{"compound": "the reaction Ru(cymene)(chd)(g) + 16 O2(g) → Ru(s) + 16 CO2(g) + 11 H2(g)", "system": "chd: 1,3-cyclohexadiene, cymene: p-cymene", "method": "r2SCAN+rVV10//rev-vdW-DF2", "remark": "this method missed its lab check, putting depositions too far uphill", "ΔE_elec of reaction [eV]": -60.16, "reaction free energy at 200 °C with each gas at 1 bar [eV]": -67.29, "reaction free energy at 300 °C with each gas at 1 bar [eV]": -68.44, "reaction free energy at 400 °C with each gas at 1 bar [eV]": -69.63}
{"compound": "the reaction 2 NiCp(NO)(g) + 10 Al(CH3)2Cl(g) → Ni2Al3(s) + 2 AlCp(g) + 5 Al(CH3)Cl2(g) + 2 HCN(g) + 2 CO(g) + 5 H2(g) + 11 CH3(g)", "method": "RPBE//rev-vdW-DF2", "remark": "this method missed its lab check, putting depositions too far uphill", "ΔE_elec of reaction [eV]": 20.59, "reaction free energy at 200 °C with each gas at 1 bar [eV]": 9.71, "reaction free energy at 300 °C with each gas at 1 bar [eV]": 7.87, "reaction free energy at 400 °C with each gas at 1 bar [eV]": 6.03}
{"compound": "reaction Mo(PhEt)2(g) + 2 chd(g) → Mo(s) + 2 cyclo[C(CHCH2)CHCHCHCHCH](g) + 2 cyclo[CH2CH2CH2CH2CHCH](g)", "system": "PhEt: ethylbenzene, chd: 1,3-cyclohexadiene", "method": "RPBE//rev-vdW-DF2", "remark": "this method missed its lab check, putting depositions too far uphill", "ΔE_elec of reaction [eV]": -1.65, "reaction free energy at 200 °C with each gas at 1 bar [eV]": -2.56, "reaction free energy at 300 °C with each gas at 1 bar [eV]": -2.75, "reaction free energy at 400 °C with each gas at 1 bar [eV]": -2.94}
{"compound": "the reaction 1/2 [Cu(iPr-amd)]2(g) → Cu(s) + 4/3 CH3CCH(g) + C2H2(g) + 2 HCN(g) + 23/6 H2(g)", "system": "iPr-amd: N,N'-diisopropylacetamidinate", "method": "RPBE//rev-vdW-DF2", "remark": "this method missed its lab check, putting depositions too far uphill", "ΔE_elec of reaction [eV]": 8.46, "reaction free energy at 200 °C with each gas at 1 bar [eV]": 1.74, "reaction free energy at 300 °C with each gas at 1 bar [eV]": 0.59, "reaction free energy at 400 °C with each gas at 1 bar [eV]": -0.57}
{"compound": "reaction Pt(CH3)2(cod)(g) + SiH3CH3(g) → PtSi(s) + 11/2 C2H2(g) + 13/2 H2(g)", "system": "cod: 1,5-cyclooctadiene", "method": "rev-vdW-DF2", "remark": "this method missed its lab check, putting depositions too far uphill", "ΔE_elec of reaction [eV]": 13.11, "reaction free energy at 200 °C with each gas at 1 bar [eV]": 4.76, "reaction free energy at 300 °C with each gas at 1 bar [eV]": 3.33, "reaction free energy at 400 °C with each gas at 1 bar [eV]": 1.89}
{"compound": "reaction [CuCl]4(g) → 4 CuCl(s)", "method": "optB88-vdW//rev-vdW-DF2", "remark": "this method missed its lab check, putting depositions too far uphill", "ΔE_elec of reaction [eV]": -1.43, "reaction free energy at 200 °C with each gas at 1 bar [eV]": -0.63, "reaction free energy at 300 °C with each gas at 1 bar [eV]": -0.48, "reaction free energy at 400 °C with each gas at 1 bar [eV]": -0.33}
{"compound": "overall reaction TiCl₄(g) + 8 SiH₃Cl(g) = TiSi₂(s) + 6 SiCl₂(g) + 12 H₂(g)", "method": "RPBE//rev-vdW-DF2", "remark": "this method missed its lab check, putting depositions too far uphill", "ΔE_elec of reaction [eV]": 8.06, "reaction free energy at 200 °C with each gas at 1 bar [eV]": 2.18, "reaction free energy at 300 °C with each gas at 1 bar [eV]": 1.09, "reaction free energy at 400 °C with each gas at 1 bar [eV]": 0.00}
{"compound": "the reaction Rh(CH2CHCH2)(CO)2(g) + 17/4 O2(g) → Rh(s) + 3 CO2(g) + 2 CO(g) + 5/2 H2O(g)", "method": "optB88-vdW//rev-vdW-DF2", "remark": "this method missed its lab check, putting depositions too far uphill", "ΔE_elec of reaction [eV]": -16.84, "reaction free energy at 200 °C with each gas at 1 bar [eV]": -18.09, "reaction free energy at 300 °C with each gas at 1 bar [eV]": -18.36, "reaction free energy at 400 °C with each gas at 1 bar [eV]": -18.63}
{"compound": "the reaction NiCp2(g) + 2 SiH3N(CH3)2(g) → NiSi2(s) + 2 CpH(g) + 2 HN(CH3)2(g) + H2(g)", "method": "optB88-vdW//rev-vdW-DF2", "remark": "this method missed its lab check, putting depositions too far uphill", "ΔE_elec of reaction [eV]": -1.43, "reaction free energy at 200 °C with each gas at 1 bar [eV]": -2.37, "reaction free energy at 300 °C with each gas at 1 bar [eV]": -2.60, "reaction free energy at 400 °C with each gas at 1 bar [eV]": -2.82}
{"compound": "reaction 3 Mo(C6H6)2(g) + SiH4(g) → Mo3Si(s) + 6 C6H6(g) + 2 H2(g)", "method": "r2SCAN+rVV10//rev-vdW-DF2", "remark": "this method missed its lab check, putting depositions too far uphill", "ΔE_elec of reaction [eV]": -5.99, "reaction free energy at 200 °C with each gas at 1 bar [eV]": -8.80, "reaction free energy at 300 °C with each gas at 1 bar [eV]": -9.38, "reaction free energy at 400 °C with each gas at 1 bar [eV]": -9.96}
{"compound": "reaction Al(CH3CH(CH2)CH3)3(g) + 1/2 [NiCl2]2(g) → Ni(s) + Al(CH3CH(CH2)CH3)Cl2(g) + 2 CH3C(CH2)CH3(g) + H2(g)", "method": "r2SCAN+rVV10//rev-vdW-DF2", "remark": "this method missed its lab check, putting depositions too far uphill", "ΔE_elec of reaction [eV]": -1.24, "reaction free energy at 200 °C with each gas at 1 bar [eV]": -3.19, "reaction free energy at 300 °C with each gas at 1 bar [eV]": -3.54, "reaction free energy at 400 °C with each gas at 1 bar [eV]": -3.89}
{"compound": "WSi₂(s) formation via WBr₅(g) + 9/2 SiH₃CH₃(g) → WSi₂(s) + 5/2 SiBr₂(g) + 27/4 H₂(g) + 9/2 CH₃(g)", "method": "RPBE//rev-vdW-DF2", "remark": "this method missed its lab check, putting depositions too far uphill", "ΔE_elec of reaction [eV]": 8.72, "reaction free energy at 200 °C with each gas at 1 bar [eV]": 2.81, "reaction free energy at 300 °C with each gas at 1 bar [eV]": 1.75, "reaction free energy at 400 °C with each gas at 1 bar [eV]": 0.69}
{"compound": "reaction IrH(PF3)4(g) + 5 Al(CH3)3(g) + 13 H2(g) → IrAl(s) + 4 AlF3(g) + 15 CH4(g) + 4 PH3(g)", "method": "r2SCAN+rVV10//rev-vdW-DF2", "remark": "this method missed its lab check, putting depositions too far uphill", "ΔE_elec of reaction [eV]": -19.47, "reaction free energy at 200 °C with each gas at 1 bar [eV]": -20.41, "reaction free energy at 300 °C with each gas at 1 bar [eV]": -20.86, "reaction free energy at 400 °C with each gas at 1 bar [eV]": -21.23}
{"compound": "Ir deposition reaction IrH(PF₃)₄ (g) + 1/4 CH₃CH₂OH (g) → Ir (s) + 4 PF₃ (g) + 1/2 CH₄ (g) + 1/4 H₂O (g)", "method": "optB88-vdW//rev-vdW-DF2", "remark": "this method missed its lab check, putting depositions too far uphill", "ΔE_elec of reaction [eV]": 1.57, "reaction free energy at 200 °C with each gas at 1 bar [eV]": -1.28, "reaction free energy at 300 °C with each gas at 1 bar [eV]": -1.83, "reaction free energy at 400 °C with each gas at 1 bar [eV]": -2.36}
{"compound": "reaction Cu(acac)2(g) + 2 [AlCl3]2(g) + 4 H2(g) → CuAl2(s) + 2 Al(acac)Cl2(g) + 8 HCl(g)", "system": "acac: acetylacetonate", "method": "r2SCAN+rVV10//rev-vdW-DF2", "remark": "this method missed its lab check, putting depositions too far uphill", "ΔE_elec of reaction [eV]": 4.95, "reaction free energy at 200 °C with each gas at 1 bar [eV]": 2.81, "reaction free energy at 300 °C with each gas at 1 bar [eV]": 2.37, "reaction free energy at 400 °C with each gas at 1 bar [eV]": 1.94}
{"compound": "reaction RuH2(PF3)4(g) + SiCl4(g) + H2(g) → RuSi(s) + 4 PF3(g) + 4 HCl(g)", "method": "r2SCAN+rVV10//rev-vdW-DF2", "remark": "this method missed its lab check, putting depositions too far uphill", "ΔE_elec of reaction [eV]": 5.01, "reaction free energy at 200 °C with each gas at 1 bar [eV]": 1.04, "reaction free energy at 300 °C with each gas at 1 bar [eV]": 0.28, "reaction free energy at 400 °C with each gas at 1 bar [eV]": -0.47}